Relaxed structures from a DFT study of interstitial F at the As core of the Lomer edge dislocation in GaAs (F-43m)

They can include metastable forms and reference structures, such as a clean host or a free molecule. Learned potentials proposed many of the starting structures, and made any amorphous part.

The defect in the dipole's cell (As280FGa280, charge -1), relaxed in r2SCAN:
561
Lattice="19.9079 -20.1493 -2.0116 19.9108 20.1493 1.9971 0 0 16.0337" pbc="T T T"
Ga 19.954 -18.001 -0.007
As 22.048 -16.563 -0.009
As 18.08 -16.507 -0.009
Ga 24.434 -12.283 -0.012
Ga 20.443 -12.248 -0.008
Ga 16.545 -12.145 -0.006
Ga 12.63 -11.983 -0.005
As 26.51 -10.886 -0.015
As 18.531 -10.756 -0.007
As 22.455 -10.812 -0.01
As 10.615 -10.677 -0.004
As 14.637 -10.681 -0.006
Ga 8.633 -6.677 -0.003
Ga 12.598 -6.676 -0.005
Ga 16.498 -6.566 -0.006
Ga 20.37 -6.476 -0.008
Ga 24.385 -6.468 -0.011
Ga 28.513 -6.34 -0.005
Ga 32.537 -6.34 -0.007
As 10.615 -5.364 -0.004
As 6.728 -5.226 -0.003
As 14.503 -5.226 -0.005
As 18.354 -5.039 -0.007
As 22.319 -5.028 -0.008
As 26.359 -4.98 -0.011
As 34.691 -4.98 -0.013
Ga 9.399 -1.239 -0.005
Ga 11.833 -1.239 -0.004
Ga 5.555 -0.822 -0.002
Ga 15.675 -0.822 -0.007
Ga 1.544 -0.742 -0.001
Ga 19.688 -0.742 -0.008
Ga 23.723 -0.7 -0.009
Ga 37.328 -0.699 -0.014
Ga 27.793 -0.622 -0.018
Ga 33.258 -0.622 -0.02
As 30.525 -4.779 0.092
As 19.563 -19.402 1.997
Ga 18.296 -15.094 1.997
Ga 22.262 -15.14 1.995
As 20.332 -13.671 1.996
As 24.349 -13.736 1.994
As 16.476 -13.522 1.998
Ga 18.531 -9.362 1.997
Ga 22.458 -9.365 1.995
Ga 26.503 -9.396 1.987
Ga 30.525 -9.4 1.992
Ga 10.615 -9.335 2
Ga 14.626 -9.336 1.998
As 8.606 -8.019 2.001
As 12.624 -8.019 1.999
As 16.577 -7.935 1.998
As 20.47 -7.901 1.996
As 24.465 -7.93 1.994
As 28.506 -7.885 1.978
Ga 10.615 -4.031 2
Ga 6.846 -3.865 2.001
Ga 14.386 -3.864 1.999
Ga 18.156 -3.625 1.997
Ga 22.122 -3.595 1.996
Ga 26.202 -3.522 1.988
Ga 34.849 -3.522 1.986
As 8.792 -2.513 2
As 12.439 -2.514 2
As 5.124 -2.214 2.002
As 16.107 -2.214 1.998
As 20.041 -2.147 1.997
As 24.043 -2.117 1.997
As 37.007 -2.117 1.992
As 28.162 -2.01 1.982
As 32.889 -2.009 1.98
Ga 8.185 1.911 2.001
Ga 13.047 1.911 1.998
Ga 4.058 2.1 2.003
Ga 17.175 2.1 1.996
Ga 21.186 2.148 1.996
Ga 25.119 2.208 2
Ga 35.934 2.209 1.995
Ga 28.793 2.671 2
Ga 32.258 2.671 1.999
As 10.616 3.109 1.999
As 6.243 3.469 2.001
As 14.989 3.469 1.998
As 19.092 3.586 1.997
As 23.061 3.641 1.995
As 26.77 3.927 1.993
As 34.281 3.927 1.991
As 30.526 4.271 1.993
Ga 8.603 7.722 1.999
Ga 12.63 7.722 1.998
Ga 16.707 7.865 1.996
Ga 20.699 7.901 1.996
Ga 24.596 8.004 1.995
Ga 28.511 8.166 1.994
As 10.617 9.245 1.997
As 14.631 9.263 1.994
As 18.686 9.337 1.997
As 22.61 9.394 1.995
As 26.504 9.467 1.994
Ga 24.644 13.584 1.994
Ga 16.758 13.681 1.997
Ga 20.772 13.673 1.997
As 18.823 15.121 1.998
As 22.787 15.11 1.996
Ga 30.526 -3.181 2.26
Ga 19.955 -18.001 4
As 22.048 -16.563 4
As 18.08 -16.507 4.002
Ga 24.436 -12.281 3.999
Ga 20.443 -12.248 4.001
Ga 16.545 -12.145 4.002
Ga 12.63 -11.983 4.003
As 26.512 -10.882 3.998
As 18.532 -10.756 4.002
As 22.455 -10.811 3.999
As 10.615 -10.677 4.004
As 14.637 -10.681 4.002
Ga 8.633 -6.677 4.005
Ga 12.598 -6.677 4.003
Ga 16.498 -6.566 4.002
Ga 20.369 -6.476 4
Ga 24.386 -6.465 3.998
Ga 28.466 -6.421 3.997
Ga 32.585 -6.421 3.996
As 10.615 -5.364 4.004
As 6.728 -5.226 4.005
As 14.503 -5.226 4.003
As 18.354 -5.039 4.001
As 22.317 -5.029 4
As 26.361 -4.978 3.998
As 30.525 -4.977 3.997
As 34.689 -4.978 3.996
F 30.526 -1.993 4.005
Ga 9.399 -1.239 4.004
Ga 11.832 -1.239 4.004
Ga 5.556 -0.822 4.006
Ga 15.674 -0.821 4.002
Ga 1.546 -0.741 4.007
Ga 19.685 -0.741 4.001
Ga 23.723 -0.692 3.999
Ga 37.328 -0.692 3.994
Ga 27.811 -0.634 3.999
Ga 33.24 -0.633 3.997
As 7.752 0.53 4.006
As 13.478 0.53 4.002
As 3.682 0.696 4.008
As 17.549 0.697 4.001
As 21.577 0.747 4
As 25.612 0.827 4
As 35.44 0.828 3.994
As 29.281 1.329 3.997
As 31.77 1.329 3.997
Ga 10.616 4.637 4.004
Ga 6.406 4.912 4.005
Ga 14.827 4.912 4.002
Ga 18.88 5.01 4.001
Ga 22.846 5.055 4
Ga 26.679 5.299 3.998
Ga 34.372 5.299 3.996
Ga 30.526 5.57 3.997
As 8.582 6.216 4.004
As 12.65 6.216 4.003
As 16.792 6.413 4.002
As 20.809 6.478 4.001
As 24.665 6.627 3.999
As 28.516 6.832 3.998
As 32.535 6.832 3.996
Ga 14.639 10.753 3.996
Ga 18.684 10.784 4.002
Ga 22.611 10.788 3.999
Ga 26.515 10.813 3.999
As 16.676 12.219 4.002
As 20.671 12.248 4.001
As 24.564 12.214 3.999
As 12.636 12.264 3.988
Ga 22.986 16.524 4
Ga 19.021 16.554 4.002
As 21.101 18.002 4.001
Ga 30.526 -3.176 5.727
As 19.56 -19.402 6.005
Ga 18.296 -15.094 6.006
Ga 22.261 -15.14 6.004
As 20.332 -13.671 6.005
As 24.349 -13.736 6.003
As 16.476 -13.522 6.007
Ga 18.531 -9.362 6.006
Ga 22.458 -9.365 6.003
Ga 26.503 -9.396 6.009
Ga 30.525 -9.4 6.002
Ga 10.615 -9.335 6.008
Ga 14.626 -9.336 6.007
As 8.606 -8.019 6.009
As 12.624 -8.019 6.007
As 16.577 -7.935 6.007
As 20.47 -7.901 6.005
As 24.465 -7.93 6.003
As 28.506 -7.885 6.016
Ga 10.615 -4.03 6.008
Ga 6.846 -3.864 6.009
Ga 14.386 -3.864 6.008
Ga 18.156 -3.625 6.005
Ga 22.122 -3.595 6.003
Ga 26.2 -3.523 6.008
Ga 34.852 -3.523 6.006
As 8.792 -2.513 6.008
As 12.439 -2.514 6.008
As 5.124 -2.214 6.011
As 16.107 -2.214 6.006
As 20.041 -2.147 6.005
As 24.042 -2.116 6.002
As 37.008 -2.117 5.997
As 28.16 -2.01 6.016
As 32.892 -2.01 6.014
Ga 8.185 1.911 6.01
Ga 13.047 1.912 6.007
Ga 4.058 2.1 6.012
Ga 17.175 2.1 6.005
Ga 21.186 2.148 6.004
Ga 25.118 2.208 5.998
Ga 35.934 2.209 5.992
Ga 28.793 2.671 5.995
Ga 32.258 2.671 5.994
As 10.616 3.109 6.008
As 6.243 3.469 6.01
As 14.989 3.469 6.007
As 19.092 3.586 6.006
As 23.061 3.642 6.006
As 26.769 3.927 6.003
As 34.281 3.927 6.001
As 30.526 4.271 6.001
Ga 8.601 7.722 6.009
Ga 12.632 7.722 6.008
Ga 16.706 7.868 6.006
Ga 20.699 7.901 6.005
Ga 24.596 8.004 6.003
Ga 28.511 8.166 6.002
As 10.617 9.243 6.008
As 14.629 9.267 6.007
As 18.686 9.337 6.006
As 22.61 9.394 6.004
As 26.504 9.467 6.003
Ga 24.644 13.584 6.003
Ga 16.756 13.683 6.007
Ga 20.772 13.673 6.005
As 18.824 15.121 6.005
As 22.788 15.11 6.004
As 30.525 -4.777 7.898
Ga 19.953 -18.003 8.009
As 22.047 -16.564 8.009
As 18.078 -16.509 8.01
Ga 24.434 -12.283 8.01
Ga 20.443 -12.248 8.009
Ga 16.545 -12.145 8.011
Ga 12.63 -11.983 8.012
As 26.51 -10.886 8.011
As 18.531 -10.756 8.01
As 22.455 -10.811 8.008
As 10.615 -10.676 8.013
As 14.637 -10.681 8.011
Ga 8.633 -6.677 8.014
Ga 12.598 -6.676 8.011
Ga 16.498 -6.566 8.011
Ga 20.37 -6.476 8.009
Ga 24.384 -6.469 8.008
Ga 28.514 -6.339 7.998
Ga 32.537 -6.34 7.997
As 10.615 -5.364 8.012
As 6.727 -5.226 8.013
As 14.503 -5.226 8.012
As 18.354 -5.039 8.009
As 22.319 -5.028 8.007
As 26.359 -4.98 8.007
As 34.691 -4.98 8.005
Ga 9.399 -1.239 8.012
Ga 11.833 -1.239 8.013
Ga 5.555 -0.822 8.015
Ga 15.675 -0.822 8.01
Ga 1.544 -0.742 8.016
Ga 19.688 -0.742 8.009
Ga 23.722 -0.699 8.008
Ga 37.329 -0.699 8.002
Ga 27.792 -0.621 8.015
Ga 33.26 -0.621 8.013
As 7.752 0.53 8.014
As 13.479 0.53 8.011
As 3.681 0.696 8.016
As 17.55 0.696 8.009
As 21.58 0.747 8.008
As 25.608 0.826 8.01
As 35.444 0.827 8.004
As 29.279 1.333 8.003
As 31.772 1.334 8.002
Ga 10.616 4.637 8.013
Ga 6.405 4.912 8.015
Ga 14.828 4.912 8.011
Ga 18.88 5.009 8.01
Ga 22.846 5.055 8.01
Ga 26.68 5.3 8.006
Ga 34.372 5.3 8.003
Ga 30.526 5.571 8.004
As 8.582 6.216 8.014
As 12.65 6.215 8.012
As 16.792 6.413 8.011
As 20.81 6.478 8.01
As 24.665 6.627 8.008
As 28.517 6.832 8.006
As 32.535 6.833 8.005
Ga 14.639 10.753 8.018
Ga 18.684 10.784 8.01
Ga 22.611 10.788 8.008
Ga 26.515 10.813 8.007
As 16.676 12.219 8.011
As 20.671 12.248 8.009
As 24.564 12.214 8.007
As 12.636 12.264 8.027
Ga 22.986 16.524 8.009
Ga 19.021 16.554 8.009
As 21.101 18.002 8.008
As 19.556 -19.403 10.013
Ga 18.295 -15.094 10.013
Ga 22.261 -15.14 10.013
As 20.331 -13.671 10.013
As 24.348 -13.736 10.013
As 16.475 -13.522 10.015
Ga 18.531 -9.362 10.014
Ga 22.458 -9.365 10.012
Ga 26.51 -9.384 10.008
Ga 30.525 -9.39 10.01
Ga 10.615 -9.334 10.017
Ga 14.627 -9.335 10.015
As 8.606 -8.019 10.018
As 12.624 -8.018 10.016
As 16.578 -7.935 10.015
As 20.471 -7.901 10.013
As 24.465 -7.929 10.012
As 28.516 -7.862 10
Ga 10.615 -4.031 10.017
Ga 6.845 -3.864 10.017
Ga 14.387 -3.864 10.016
Ga 18.16 -3.625 10.013
Ga 22.131 -3.596 10.011
Ga 26.224 -3.521 10.007
Ga 34.828 -3.521 10.005
Ga 30.526 -3.4 9.97
As 8.791 -2.513 10.017
As 12.439 -2.514 10.017
As 5.121 -2.215 10.019
As 16.109 -2.214 10.014
As 20.047 -2.148 10.013
As 24.056 -2.118 10.012
As 36.994 -2.117 10.007
As 28.221 -2.026 10.01
As 32.829 -2.026 10.007
Ga 8.184 1.911 10.019
Ga 13.047 1.911 10.015
Ga 4.056 2.099 10.02
Ga 17.176 2.099 10.014
Ga 21.188 2.146 10.013
Ga 25.122 2.207 10.015
Ga 35.93 2.207 10.009
Ga 28.793 2.672 10.006
Ga 32.258 2.672 10.005
As 10.616 3.109 10.017
As 6.242 3.469 10.019
As 14.989 3.468 10.016
As 19.094 3.585 10.014
As 23.063 3.64 10.014
As 26.771 3.928 10.011
As 34.281 3.928 10.008
As 30.526 4.272 10.009
Ga 8.603 7.721 10.019
Ga 12.631 7.721 10.018
Ga 16.707 7.865 10.017
Ga 20.699 7.901 10.014
Ga 24.596 8.004 10.012
Ga 28.511 8.166 10.01
As 10.617 9.245 10.02
As 14.631 9.263 10.02
As 18.686 9.337 10.015
As 22.61 9.394 10.012
As 26.504 9.467 10.011
Ga 24.644 13.584 10.011
Ga 16.758 13.68 10.016
Ga 20.772 13.673 10.014
As 18.823 15.121 10.013
As 22.787 15.11 10.013
Ga 19.952 -18.003 12.017
As 22.046 -16.565 12.016
As 18.078 -16.509 12.016
Ga 24.438 -12.278 12.015
Ga 20.443 -12.249 12.017
Ga 16.545 -12.145 12.019
Ga 12.63 -11.983 12.02
As 26.516 -10.876 12.014
As 18.532 -10.756 12.018
As 22.455 -10.812 12.016
As 10.615 -10.676 12.021
As 14.637 -10.681 12.019
Ga 8.633 -6.677 12.022
Ga 12.598 -6.676 12.02
Ga 16.498 -6.565 12.019
Ga 20.37 -6.476 12.017
Ga 24.384 -6.466 12.015
Ga 28.477 -6.378 12.014
Ga 32.573 -6.378 12.013
As 10.615 -5.363 12.021
As 6.727 -5.226 12.022
As 14.503 -5.226 12.02
As 18.355 -5.039 12.018
As 22.319 -5.028 12.017
As 26.359 -4.974 12.015
As 34.691 -4.974 12.013
As 30.525 -4.849 12.013
Ga 9.399 -1.239 12.021
Ga 11.833 -1.239 12.021
Ga 5.553 -0.823 12.023
Ga 15.677 -0.822 12.019
Ga 1.541 -0.742 12.024
Ga 19.691 -0.742 12.018
Ga 23.728 -0.699 12.016
Ga 37.323 -0.699 12.011
Ga 27.819 -0.633 12.015
Ga 33.232 -0.632 12.013
As 7.751 0.529 12.022
As 13.48 0.529 12.019
As 3.679 0.695 12.024
As 17.552 0.695 12.018
As 21.583 0.746 12.017
As 25.62 0.818 12.017
As 35.431 0.819 12.011
As 29.281 1.337 12.015
As 31.77 1.338 12.013
Ga 10.616 4.636 12.022
Ga 6.405 4.912 12.023
Ga 14.828 4.912 12.02
Ga 18.881 5.009 12.019
Ga 22.846 5.055 12.017
Ga 26.681 5.3 12.015
Ga 34.371 5.3 12.013
Ga 30.526 5.57 12.014
As 8.582 6.215 12.023
As 12.65 6.215 12.022
As 16.792 6.412 12.021
As 20.81 6.478 12.018
As 24.666 6.627 12.016
As 28.517 6.832 12.015
As 32.534 6.833 12.013
Ga 14.632 10.765 12.017
Ga 18.684 10.783 12.019
Ga 22.61 10.788 12.016
Ga 26.515 10.813 12.016
As 16.677 12.22 12.02
As 20.67 12.248 12.018
As 24.564 12.214 12.016
As 12.625 12.288 12.01
Ga 22.982 16.524 12.017
Ga 19.011 16.553 12.017
As 21.095 18.001 12.017
As 19.56 -19.403 14.022
Ga 18.295 -15.094 14.021
Ga 22.261 -15.14 14.02
As 20.331 -13.671 14.021
As 24.349 -13.736 14.017
As 16.475 -13.522 14.023
Ga 18.531 -9.362 14.022
Ga 22.458 -9.366 14.02
Ga 26.51 -9.384 14.021
Ga 30.525 -9.39 14.017
Ga 10.615 -9.335 14.025
Ga 14.627 -9.336 14.023
As 8.606 -8.019 14.026
As 12.624 -8.019 14.024
As 16.578 -7.935 14.023
As 20.471 -7.901 14.021
As 24.465 -7.929 14.019
As 28.516 -7.862 14.028
Ga 10.615 -4.031 14.025
Ga 6.845 -3.864 14.026
Ga 14.387 -3.864 14.024
Ga 18.16 -3.625 14.022
Ga 22.131 -3.596 14.022
Ga 26.224 -3.521 14.023
Ga 34.827 -3.521 14.021
As 8.791 -2.513 14.025
As 12.44 -2.514 14.025
As 5.121 -2.215 14.028
As 16.11 -2.214 14.023
As 20.047 -2.148 14.022
As 24.056 -2.118 14.021
As 36.994 -2.117 14.016
As 28.222 -2.026 14.02
As 32.829 -2.026 14.018
Ga 8.184 1.91 14.027
Ga 13.047 1.911 14.023
Ga 4.056 2.099 14.028
Ga 17.176 2.099 14.022
Ga 21.188 2.146 14.021
Ga 25.122 2.207 14.019
Ga 35.93 2.207 14.013
Ga 28.793 2.672 14.023
Ga 32.258 2.672 14.021
As 10.616 3.108 14.025
As 6.242 3.468 14.027
As 14.99 3.468 14.023
As 19.094 3.584 14.022
As 23.063 3.64 14.02
As 26.771 3.928 14.019
As 34.281 3.928 14.017
As 30.526 4.271 14.018
Ga 8.603 7.725 14.025
Ga 12.63 7.725 14.024
Ga 16.703 7.871 14.023
Ga 20.699 7.9 14.021
Ga 24.596 8.004 14.02
Ga 28.511 8.166 14.019
As 10.617 9.25 14.025
As 14.625 9.273 14.024
As 18.686 9.337 14.023
As 22.609 9.394 14.02
As 26.504 9.467 14.019
Ga 24.644 13.584 14.02
Ga 16.759 13.683 14.024
Ga 20.771 13.673 14.022
As 18.823 15.122 14.022
As 22.786 15.11 14.021
Ga 30.526 -3.4 14.056
As 7.751 0.529 16.031
As 13.479 0.53 16.028
As 3.681 0.696 16.033
As 17.55 0.696 16.026
As 21.58 0.746 16.026
As 25.609 0.826 16.023
As 35.443 0.827 16.017
As 29.279 1.333 16.026
As 31.772 1.333 16.025
Ga 10.616 4.637 16.028
Ga 6.405 4.912 16.03
Ga 14.827 4.912 16.027
Ga 18.88 5.009 16.025
Ga 22.846 5.054 16.025
Ga 26.68 5.3 16.024
Ga 34.372 5.3 16.022
Ga 30.526 5.57 16.023
As 8.583 6.216 16.028
As 12.65 6.215 16.027
As 16.792 6.413 16.025
As 20.81 6.478 16.025
As 24.665 6.627 16.024
As 28.517 6.832 16.023
As 32.535 6.833 16.021
Ga 14.632 10.765 16.03
Ga 18.684 10.783 16.027
Ga 22.61 10.788 16.025
Ga 26.515 10.813 16.024
As 16.676 12.22 16.027
As 20.67 12.248 16.026
As 24.564 12.214 16.024
As 12.626 12.287 16.038
Ga 22.982 16.524 16.026
Ga 19.011 16.553 16.028
As 21.095 18.001 16.026
